First-principles data

Task: estimate the r2SCAN+rVV10 with independent particles and r2SCAN+rVV10's gap, where absorption reaches 1 per μm result for rhombohedral Ca3AsP (R-3, No. 148).
Answer: optical absorption edge taken at α = 1 μm⁻¹ 1.90 eV

Task: estimate the r2SCAN with independent particles and HSE06's gap, where absorption reaches 1 per μm result for cubic perovskite CsCdF3 (Pm-3m) (gap: HSE06, wavelength: 589, thickness: 500) (remark: by direct transitions alone, 1.30 eV above the indirect gap).
Answer: optical absorption edge taken at α = 1 μm⁻¹ 6.71 eV

Task: estimate the r2SCAN with independent particles and r2SCAN's gap, where absorption reaches 1 per μm result for hexagonal Li3Sb (P63/mmc) (remark: by direct transitions alone, 1.47 eV above the indirect gap).
Answer: optical absorption edge taken at α = 1 μm⁻¹ 2.33 eV

Task: estimate the r2SCAN+rVV10 with independent particles and HSE06's gap, where absorption reaches 1 per μm result for orthorhombic K2NiP2 (Cmcm, No. 63) (gap: HSE06, wavelength: 589, thickness: 500) (remark: by direct transitions alone, 0.28 eV above the indirect gap).
Answer: optical absorption edge taken at α = 1 μm⁻¹ 2.09 eV

Task: estimate the r2SCAN+rVV10 with independent particles and r2SCAN+rVV10's gap, where absorption reaches 1 per μm result for orthorhombic BaCaSn (Pnma, No. 62) (gap: own, wavelength: 589, thickness: 500) (remark: by direct transitions alone, 0.05 eV above the indirect gap).
Answer: optical absorption edge taken at α = 1 μm⁻¹ 0.53 eV

Q: What does r2SCAN+rVV10 with independent particles and HSE06's gap, where absorption reaches 1 per μm give for LiNbO2 (P63/mmc)?
A: The optical absorption edge taken at α = 1 μm⁻¹ is 2.41 eV.

Task: estimate the r2SCAN with independent particles and r2SCAN's gap, where absorption reaches 1 per μm result for MgCdSn2P4 (P2221).
Answer: optical absorption edge taken at α = 1 μm⁻¹ 1.39 eV

Q: What does r2SCAN with independent particles and HSE06's gap, where absorption reaches 1 per μm give for monoclinic BaSn4O2(BO3)2 (C2/c, No. 15) (remark: 1.08 eV above the gap)?
A: The optical absorption edge taken at α = 1 μm⁻¹ is 2.93 eV.

Task: estimate the r2SCAN with independent particles and HSE06's gap, where absorption reaches 1 per μm result for hexagonal BaHfS3 (barium hafnium sulfide) (P6_3mc, No. 186) (gap: HSE06, wavelength: 589, thickness: 500).
Answer: optical absorption edge taken at α = 1 μm⁻¹ 1.10 eV

Q: What does r2SCAN with independent particles and G0W0's gap, where absorption reaches 1 per μm give for orthorhombic NbO(PO4) (niobium oxide phosphate) (Imm2, No. 44) (remark: by direct transitions alone, 0.20 eV above the indirect gap)?
A: The optical absorption edge taken at α = 1 μm⁻¹ is 5.60 eV.

Task: estimate the r2SCAN+rVV10 with independent particles and r2SCAN+rVV10's gap, where absorption reaches 1 per μm result for K2CuP (Cmcm) (gap: own, wavelength: 589, thickness: 500) (remark: by direct transitions alone, 0.33 eV above the indirect gap).
Answer: optical absorption edge taken at α = 1 μm⁻¹ 1.62 eV

Q: What does r2SCAN+rVV10 with independent particles and HSE06's gap, where absorption reaches 1 per μm give for orthorhombic ZnSiAsP (I2_12_12_1, No. 24) (remark: by direct transitions alone, 0.96 eV above the indirect gap)?
A: The optical absorption edge taken at α = 1 μm⁻¹ is 2.75 eV.

Task: estimate the r2SCAN with independent particles and G0W0's gap, where absorption reaches 1 per μm result for tetragonal Sr2La3N3H4 (I4/mmm, No. 139) (remark: by direct transitions alone, 0.03 eV above the indirect gap).
Answer: optical absorption edge taken at α = 1 μm⁻¹ 1.00 eV

Task: estimate the r2SCAN+rVV10 with independent particles and HSE06's gap, where absorption reaches 1 per μm result for triclinic Hg3Nb2O2F8 (P1, No. 1) (remark: by direct transitions alone, 0.02 eV above the indirect gap).
Answer: optical absorption edge taken at α = 1 μm⁻¹ 2.50 eV

Task: estimate the r2SCAN with independent particles and G0W0's gap, where absorption reaches 1 per μm result for monoclinic ScAs2P3 (P2_1/m, No. 11) (gap: G0W0, wavelength: 1064, thickness: 500) (remark: by direct transitions alone, 0.60 eV above the indirect gap).
Answer: optical absorption edge taken at α = 1 μm⁻¹ 1.10 eV

Q: What does r2SCAN with independent particles and HSE06's gap, where absorption reaches 1 per μm give for NbSe2Cl2 (C2/m) (gap: HSE06, wavelength: 589, thickness: 500) (remark: by direct transitions alone, 0.28 eV above the indirect gap)?
A: The optical absorption edge taken at α = 1 μm⁻¹ is 2.08 eV.

Task: estimate the r2SCAN with independent particles and HSE06's gap, where absorption reaches 1 per μm result for Cd2Al3O6 (I-43m) (remark: by direct transitions alone, 0.06 eV above the indirect gap).
Answer: optical absorption edge taken at α = 1 μm⁻¹ 4.14 eV

Task: estimate the r2SCAN+rVV10 with independent particles and HSE06's gap, where absorption reaches 1 per μm result for orthorhombic Rb2CuVS4 (Fddd, No. 70) (remark: by direct transitions alone, 0.33 eV above the indirect gap).
Answer: optical absorption edge taken at α = 1 μm⁻¹ 2.25 eV

Q: What does r2SCAN+rVV10 with independent particles and HSE06's gap, where absorption reaches 1 per μm give for CdP4 (P21/c) (remark: by direct transitions alone, 0.27 eV above the indirect gap)?
A: The optical absorption edge taken at α = 1 μm⁻¹ is 1.22 eV.

Q: What does r2SCAN with independent particles and HSE06's gap, where absorption reaches 1 per μm give for monoclinic B4P4N4Se3 (Cm, No. 8) (remark: by direct transitions alone, 0.22 eV above the indirect gap)?
A: The optical absorption edge taken at α = 1 μm⁻¹ is 3.16 eV.

Q: What does r2SCAN+rVV10 with independent particles and HSE06's gap, where absorption reaches 1 per μm give for hexagonal Cs3OBr (P6_3/mmc, No. 194)?
A: The optical absorption edge taken at α = 1 μm⁻¹ is 3.23 eV.

Task: estimate the r2SCAN+rVV10 with independent particles and HSE06's gap, where absorption reaches 1 per μm result for orthorhombic Rb2ZrAs2 (Ibam, No. 72) (gap: HSE06, wavelength: 589, thickness: 500).
Answer: optical absorption edge taken at α = 1 μm⁻¹ 1.34 eV

Q: What does r2SCAN+rVV10 with independent particles and HSE06's gap, where absorption reaches 1 per μm give for monoclinic NaSbO2 (sodium metaantimonite) (C2/c, No. 15) (remark: by direct transitions alone, 0.41 eV above the indirect gap)?
A: The optical absorption edge taken at α = 1 μm⁻¹ is 2.59 eV.

Q: What does r2SCAN+rVV10 with independent particles and HSE06's gap, where absorption reaches 1 per μm give for BaSrSbO4 (P1) (remark: by direct transitions alone, 0.75 eV above the indirect gap)?
A: The optical absorption edge taken at α = 1 μm⁻¹ is 3.05 eV.

Q: What does r2SCAN with independent particles and HSE06's gap, where absorption reaches 1 per μm give for TlSbSe2 (R3m) (gap: HSE06, wavelength: 589, thickness: 500)?
A: The optical absorption edge taken at α = 1 μm⁻¹ is 0.68 eV.

Task: estimate the r2SCAN+rVV10 with independent particles and r2SCAN+rVV10's gap, where absorption reaches 1 per μm result for tetragonal In2TeSe2 (I4_1md, No. 109).
Answer: optical absorption edge taken at α = 1 μm⁻¹ 1.83 eV

Task: estimate the r2SCAN+rVV10 with independent particles and r2SCAN+rVV10's gap, where absorption reaches 1 per μm result for GaAlSb2 (R3m).
Answer: optical absorption edge taken at α = 1 μm⁻¹ 0.87 eV

Q: What does r2SCAN+rVV10 with independent particles and HSE06's gap, where absorption reaches 1 per μm give for wurtzite carborundum (remark: by direct transitions alone, 2.56 eV above the indirect gap)?
A: The optical absorption edge taken at α = 1 μm⁻¹ is 5.72 eV.

Q: What does r2SCAN with independent particles and HSE06's gap, where absorption reaches 1 per μm give for Cs2O2 (Immm) (remark: by direct transitions alone, 0.48 eV above the indirect gap)?
A: The optical absorption edge taken at α = 1 μm⁻¹ is 3.62 eV.

Q: What does r2SCAN with independent particles and HSE06's gap, where absorption reaches 1 per μm give for rhombohedral Hg2In4SeS7 (R3m, No. 160) (gap: HSE06, wavelength: 589, thickness: 500) (remark: by direct transitions alone, 0.26 eV above the indirect gap)?
A: The optical absorption edge taken at α = 1 μm⁻¹ is 1.46 eV.

Task: estimate the r2SCAN with independent particles and HSE06's gap, where absorption reaches 1 per μm result for hexagonal CaIn2P2 (P6_3/mmc, No. 194) (gap: HSE06, wavelength: 589, thickness: 500) (remark: by direct transitions alone, 0.38 eV above the indirect gap).
Answer: optical absorption edge taken at α = 1 μm⁻¹ 1.50 eV

Q: What does r2SCAN with independent particles and r2SCAN's gap, where absorption reaches 1 per μm give for Ca3Zn2As2H4 (R-3m) (remark: by direct transitions alone, 1.51 eV above the indirect gap)?
A: The optical absorption edge taken at α = 1 μm⁻¹ is 2.31 eV.